crystal & space group & case & functional & remark & result \\
\hline
gaseous ZrMeF & - & name: fluoro(methyl)zirconium & ωB97M-V without VV10//ωB97X-D3(BJ) & a ground state's spin is unsure & total dipole moment 2.13 D \\
amorphous In-Zn oxide (In:Zn = 1:3) & - & In atom (bonded to 6 O; 2.58 Å from the defect) at interstitial H (charge -1; as a hydroxyl; nearest metals Zn at 2.2 Å, Zn at 2.3 Å, In at 2.5 Å, In at 2.6 Å and In at 2.6 Å) & HSE06 on r²SCAN geometries & such values missed their lab check, which had only other elements; a learned potential made the glass; it may ionize in a larger cell; metals trap two of the electrons, and in HSE06 such forms are almost never as stable as charge +1; includes a lasting rearrangement of the glass & ¹¹⁵In quadrupolar coupling constant C_Q 158 MHz \\
TaI5(a) + Si(a) → TaI4(a) + SiI(a) on TaSi2(10-12) (Si-terminated) & - & - & optB88-vdW//rev-vdW-DF2 & the same calculation in rev-vdW-DF2 missed its lab check; a lower path, on which other bonds change too, may exist; the barrier may be far too high, as the path may not begin at the reactant's lowest pose & activation barrier from reactants adsorbed at infinite separation 0.92 eV \\
the reaction CHCCCH2CHCO* → CHCCCH2CHC* + O* on Rh(211) & - & - & rev-vdW-DF2 & not checked against measurements & reaction energy E_rxn, non-interacting separate adsorbates -0.41 eV \\
CaSi & Cmcm & Vac_Si center & PBEsol + transition-state theory with r²SCAN vibrations & the same calculation in r2SCAN missed its lab check on diffusion in compounds; a lower path may exist & log₁₀ of the defect's own diffusivity parallel to a (cm²/s, not multiplied by defect concentration) at 300 °C -30.2 \\
gas-phase dissociative electron attachment e⁻ + MeCp → C5H4⁻ (SMILES [C]1C=CC=C1) + CH3 & - & parent molecule: methylcyclopentadienyl radical & CCSD(T)//ωB97X-D3(BJ) & not checked against measurements & thermochemical reaction threshold ΔE(0 K) 2.72 eV \\
the reaction TiI4* + AlCl2* → AlCl2I* + TiI3* on Al-terminated γ-TiAl(110) & - & - & harmonic transition-state theory on RPBE//rev-vdW-DF2 & may include the slab's own magnetism; an adsorbed state has a lower form, perhaps behind a barrier; DFT didn't follow the whole path & log10(kf/s⁻¹) at 200 °C, per site at unit coverages 9.0; log10(kf/s⁻¹) at 300 °C, per site at unit coverages 9.5; log10(kf/s⁻¹) at 400 °C, per site at unit coverages 9.8 \\
single rhodium adatom on suspended monolayer InSe without defects & - & adsorption geometry, 64-atom sheet under periodic boundary conditions & r²SCAN+rVV10 & - & E_HOMO − E_vac (atom side) -5.76 eV; LUMO level, with the atom-side vacuum level as zero -4.74 eV \\